Computed values

* CrBiCa2O6 (P2_1/m): r2SCAN+U rms displacement u_rms of Ca along [100] at T = 298 K 0.085 Å, r.m.s. amplitude of vibration of calcium parallel to the b axis at 298 K 0.089 Å, root mean square atomic displacement (Ca, ∥ c, 298 K) 0.077 Å, rms displacement u_rms of Bi along [100] at T = 298 K 0.057 Å, r.m.s. amplitude of vibration of bismuth parallel to the b axis at 298 K 0.053 Å, root mean square atomic displacement (Bi, ∥ c, 298 K) 0.054 Å
* CrMgN2 (P6_3/mmc): r²SCAN root mean square atomic displacement (Mg, ∥ c, 298 K) 0.060 Å, 298 K rms displacement ⟨u_⊥c²⟩^(1/2) of magnesium atoms 0.057 Å, root mean square atomic displacement (Cr, ∥ c, 298 K) 0.044 Å, 298 K rms displacement ⟨u_⊥c²⟩^(1/2) of chromium atoms 0.044 Å, root mean square atomic displacement (N, ∥ c, 298 K) 0.053 Å, 298 K rms displacement ⟨u_⊥c²⟩^(1/2) of nitrogen atoms 0.057 Å
* CuMg3Sn2S8 (Imm2): r²SCAN rms displacement u_rms of Cu along [100] at T = 298 K 0.125 Å, r.m.s. amplitude of vibration of copper parallel to the b axis at 298 K 0.105 Å, root mean square atomic displacement (Cu, ∥ c, 298 K) 0.109 Å, rms displacement u_rms of Mg along [100] at T = 298 K 0.110 Å, r.m.s. amplitude of vibration of magnesium parallel to the b axis at 298 K 0.108 Å, root mean square atomic displacement (Mg, ∥ c, 298 K) 0.106 Å
* Ga7BN8 (Cm): r²SCAN rms displacement u_rms of N along [100] at T = 298 K 0.060 Å, r.m.s. amplitude of vibration of nitrogen parallel to the b axis at 298 K 0.061 Å, root mean square atomic displacement (N, ∥ c, 298 K) 0.060 Å
* Sn2Ga2Ca3SiO12 (I4_1/acd): r²SCAN root mean square atomic displacement (Si, ∥ c, 298 K) 0.056 Å, 298 K rms displacement ⟨u_⊥c²⟩^(1/2) of silicon atoms 0.060 Å, root mean square atomic displacement (O, ∥ c, 298 K) 0.075 Å, 298 K rms displacement ⟨u_⊥c²⟩^(1/2) of oxygen atoms 0.075 Å
* GeSiS3 (P21/c): r2SCAN+rVV10 rms displacement u_rms of S along [100] at T = 298 K 0.119 Å, r.m.s. amplitude of vibration of sulfur parallel to the b axis at 298 K 0.141 Å, root mean square atomic displacement (S, ∥ c, 298 K) 0.110 Å
* MnSr2AsO6 (I4/m): r2SCAN+U root mean square atomic displacement (O, ∥ c, 298 K) 0.089 Å, 298 K rms displacement ⟨u_⊥c²⟩^(1/2) of oxygen atoms 0.080 Å
* Ir3RuCa2Ba6O18 (Cm): r²SCAN rms displacement u_rms of O along [100] at T = 298 K 0.108 Å, r.m.s. amplitude of vibration of oxygen parallel to the b axis at 298 K 0.109 Å, root mean square atomic displacement (O, ∥ c, 298 K) 0.108 Å
* SrTiF6·2H2O (P21/c): r²SCAN rms displacement u_rms of Sr along [100] at T = 298 K 0.118 Å, r.m.s. amplitude of vibration of strontium parallel to the b axis at 298 K 0.116 Å, root mean square atomic displacement (Sr, ∥ c, 298 K) 0.113 Å, rms displacement u_rms of Ti along [100] at T = 298 K 0.112 Å, r.m.s. amplitude of vibration of titanium parallel to the b axis at 298 K 0.105 Å, root mean square atomic displacement (Ti, ∥ c, 298 K) 0.107 Å
* goethite (iron oxyhydroxide): r2SCAN+U rms displacement u_rms of Fe along [100] at T = 298 K 0.065 Å, r.m.s. amplitude of vibration of iron parallel to the b axis at 298 K 0.061 Å, root mean square atomic displacement (Fe, ∥ c, 298 K) 0.072 Å, rms displacement u_rms of O along [100] at T = 298 K 0.076 Å, r.m.s. amplitude of vibration of oxygen parallel to the b axis at 298 K 0.075 Å, root mean square atomic displacement (O, ∥ c, 298 K) 0.075 Å
* Mg3Ag5F12 (P-62m): r²SCAN root mean square atomic displacement (Ag, ∥ c, 298 K) 0.150 Å, 298 K rms displacement ⟨u_⊥c²⟩^(1/2) of silver atoms 0.148 Å, root mean square atomic displacement (Mg, ∥ c, 298 K) 0.088 Å, 298 K rms displacement ⟨u_⊥c²⟩^(1/2) of magnesium atoms 0.108 Å, root mean square atomic displacement (F, ∥ c, 298 K) 0.115 Å, 298 K rms displacement ⟨u_⊥c²⟩^(1/2) of fluorine atoms 0.126 Å
* CrSiTe3 (R-3): r2SCAN+rVV10 root mean square atomic displacement (Cr, ∥ c, 298 K) 0.122 Å, 298 K rms displacement ⟨u_⊥c²⟩^(1/2) of chromium atoms 0.088 Å, root mean square atomic displacement (Si, ∥ c, 298 K) 0.129 Å, 298 K rms displacement ⟨u_⊥c²⟩^(1/2) of silicon atoms 0.092 Å, root mean square atomic displacement (Te, ∥ c, 298 K) 0.122 Å, 298 K rms displacement ⟨u_⊥c²⟩^(1/2) of tellurium atoms 0.095 Å
* KCdZn2B2O6F (P-31c): r²SCAN root mean square atomic displacement (K, ∥ c, 298 K) 0.125 Å, 298 K rms displacement ⟨u_⊥c²⟩^(1/2) of potassium atoms 0.140 Å, root mean square atomic displacement (Cd, ∥ c, 298 K) 0.093 Å, 298 K rms displacement ⟨u_⊥c²⟩^(1/2) of cadmium atoms 0.084 Å, root mean square atomic displacement (Zn, ∥ c, 298 K) 0.100 Å, 298 K rms displacement ⟨u_⊥c²⟩^(1/2) of zinc atoms 0.084 Å
* double perovskite NbLuSr2O6: r²SCAN rms displacement u_rms of Nb along [100] at T = 298 K 0.057 Å, r.m.s. amplitude of vibration of niobium parallel to the b axis at 298 K 0.057 Å, root mean square atomic displacement (Nb, ∥ c, 298 K) 0.057 Å, rms displacement u_rms of O along [100] at T = 298 K 0.088 Å, r.m.s. amplitude of vibration of oxygen parallel to the b axis at 298 K 0.092 Å, root mean square atomic displacement (O, ∥ c, 298 K) 0.090 Å
* PbFCl-type barium hydride chloride: r²SCAN root mean square atomic displacement (Ba, ∥ c, 298 K) 0.113 Å, 298 K rms displacement ⟨u_⊥c²⟩^(1/2) of barium atoms 0.099 Å, root mean square atomic displacement (H, ∥ c, 298 K) 0.167 Å, 298 K rms displacement ⟨u_⊥c²⟩^(1/2) of hydrogen atoms 0.167 Å, root mean square atomic displacement (Cl, ∥ c, 298 K) 0.131 Å, 298 K rms displacement ⟨u_⊥c²⟩^(1/2) of chlorine atoms 0.125 Å
* RuGdO4 (P-1): r²SCAN rms displacement u_rms of Gd along [100] at T = 298 K 0.065 Å, r.m.s. amplitude of vibration of gadolinium parallel to the b axis at 298 K 0.064 Å, root mean square atomic displacement (Gd, ∥ c, 298 K) 0.079 Å, rms displacement u_rms of Ru along [100] at T = 298 K 0.055 Å, r.m.s. amplitude of vibration of ruthenium parallel to the b axis at 298 K 0.055 Å, root mean square atomic displacement (Ru, ∥ c, 298 K) 0.058 Å